DFT results

## amorphous In-Ga-Zn-O (In:Ga:Zn = 3:1:2), In atom (neighbours O at 2.05, 2.10, 2.11, 2.19 and 2.21 Å; nearest metal Zn at 2.98 Å; 5.01 Å from the defect) at an O vacancy holding one H (charge 0; as H on metal; the missing O was bonded to 3 In and 1 Ga; nearest metals In at 2.0 Å, Ga at 2.1 Å, In at 2.2 Å, In at 2.3 Å and Zn at 3.2 Å)
HSE06 on r²SCAN geometries results
remark: not checked against measurements; a learned potential made the glass; it may ionize in a larger cell; this method's Ga and In couplings were 30 to 70% too small in two measured radicals; the isotropic part lacks core polarization; this form is never the stable one in HSE06
isotropic ¹¹⁵In hyperfine coupling: 59.2 MHz
principal ¹¹⁵In hyperfine value (smallest in size): 57.1 MHz
principal ¹¹⁵In hyperfine value (middle in size): 57.4 MHz
principal ¹¹⁵In hyperfine value (largest in size): 63.0 MHz

## a-InGaZnO₄ at a low density of 5.53 g/cm³, In atom (neighbours O at 2.12, 2.14, 2.15 and 2.37 Å; nearest metal Zn at 3.15 Å; 3.22 Å from the defect) with the most spin in its sphere at an O vacancy holding one H (charge 0; as H on metal; the missing O was bonded to 1 In, 1 Ga and 1 Zn; nearest metals Zn at 1.8 Å, In at 2.4 Å, Ga at 2.8 Å, In at 3.2 Å and Zn at 3.4 Å)
LAK on r²SCAN geometries results
remark: not checked against measurements; a learned potential made the glass; it may ionize in a larger cell; the isotropic part lacks core polarization; this form is never the stable one in HSE06
isotropic ¹¹⁵In hyperfine coupling: 5743 MHz
principal ¹¹⁵In hyperfine value (smallest in size): 5659 MHz
principal ¹¹⁵In hyperfine value (middle in size): 5660 MHz
principal ¹¹⁵In hyperfine value (largest in size): 5911 MHz

## amorphous In-Ga-Zn-O (In:Ga:Zn = 2:3:1), In atom (neighbours O at 2.11, 2.14, 2.31, 2.41 and 2.57 Å; nearest metal Zn at 3.01 Å; 1.86 Å from the defect) with the most spin in its sphere at an O vacancy (charge +1; the missing O was bonded to 2 In, 1 Ga and 1 Zn; nearest metals In at 1.9 Å, Zn at 2.2 Å, In at 2.4 Å, Ga at 2.6 Å and Ga at 3.7 Å)
LAK on r²SCAN geometries results
remark: not checked against measurements; a learned potential made the glass; it may ionize in a larger cell; the isotropic part lacks core polarization; this form is never the stable one in HSE06
isotropic ¹¹⁵In hyperfine coupling: 6068 MHz
principal ¹¹⁵In hyperfine value (smallest in size): 5987 MHz
principal ¹¹⁵In hyperfine value (middle in size): 5988 MHz
principal ¹¹⁵In hyperfine value (largest in size): 6229 MHz

## amorphous In-Ga-Zn-O (In:Ga:Zn = 2:1:2), In atom (neighbours O at 2.02, 2.06, 2.07 and 2.21 Å; nearest metal Zn at 3.22 Å; 4.46 Å from the defect) at an O vacancy (charge +1; the missing O was bonded to 1 In and 3 Zn; nearest metals In at 2.2 Å, Zn at 2.2 Å, Zn at 2.3 Å, Zn at 2.5 Å and Zn at 3.7 Å)
LAK on r²SCAN geometries results
remark: not checked against measurements; a learned potential made the glass; it may ionize in a larger cell; the isotropic part lacks core polarization; this form is never the stable one in HSE06
isotropic ¹¹⁵In hyperfine coupling: 66.4 MHz
principal ¹¹⁵In hyperfine value (smallest in size): 64.1 MHz
principal ¹¹⁵In hyperfine value (middle in size): 64.4 MHz
principal ¹¹⁵In hyperfine value (largest in size): 70.8 MHz